Calculated properties

## Si4GeSn3 (Cm), +2.4% biaxial strain in the (001) plane, other dimensions held
PBE results
⟨dNN⟩: 2.547 Å
smallest first-neighbour distance of germanium: 2.528 Å
longest Ge bond length in the first coordination shell: 2.685 Å

## Cs4CdNi3F12 (R-3m), (0001) plane strained biaxially by +3.6%, remaining dimensions unchanged
r2SCAN results
⟨dNN⟩: 2.278 Å
smallest first-neighbour distance of cadmium: 2.307 Å
longest Cd bond length in the first coordination shell: 2.307 Å

## NbSe2 (P-3m1), in the NbS2 lattice
PBE+D3(BJ) results
⟨dNN⟩: 2.556 Å
avg. NN distance at the Se site (3 neighbors): 2.556 Å

## ordered KCl0.25Br0.75 (Cmmm), in the Tl4ClBr3 lattice
PBE results
⟨dNN⟩: 3.438 Å
avg. NN distance at the K site (14 neighbors): 3.700 Å

## Cu2TiPd (P4/mmm)
PBEsol results
remark: doubtful
⟨dNN⟩: 2.643 Å

## GaSbP2 (Ima2), in the GaAlP2 lattice
PBEsol results
⟨dNN⟩: 2.425 Å
avg. NN distance at the Sb site (4 neighbors): 2.693 Å

## ordered TiS0.5Se1.5, isolated sheet
PBE results
⟨dNN⟩: 2.488 Å
thickness t measured between outermost atomic centres: 3.206 Å
unit cell dimension a: 3.504 Å
b lattice parameter: 12.11 Å
avg. NN distance at the Ti site (6 neighbors): 2.531 Å

## ordered Mg0.5Zn0.5O (P3m1), (10-10) plane strained biaxially by -3%, remaining dimensions unchanged
r2SCAN results
⟨dNN⟩: 2.058 Å
smallest first-neighbour distance of zinc: 2.079 Å
longest Zn bond length in the first coordination shell: 2.121 Å

## YGaAl2N4 (P2/m), in the YScAl2N4 lattice
PBEsol results
⟨dNN⟩: 2.122 Å
avg. NN distance at the Ga site (6 neighbors): 2.232 Å

## CsGaRe2O6 (P4/mmm), under +3.38% shear between [100] and [001]
PBEsol results
⟨dNN⟩: 1.985 Å
smallest first-neighbour distance of oxygen: 1.869 Å
longest O bond length in the first coordination shell: 2.104 Å

## GaTe, sheet, -0.5% biaxial strain in its plane
PBEsol results
⟨dNN⟩: 2.542 Å
thickness t measured between outermost atomic centres: 5.479 Å
smallest first-neighbour distance of gallium: 2.426 Å
longest Ga bond length in the first coordination shell: 2.675 Å

## Li2TaAsO6 (R3), on the lattice of Li2TaNbO6
PBE results
⟨dNN⟩: 1.956 Å
avg. NN distance at the As site (6 neighbors): 1.901 Å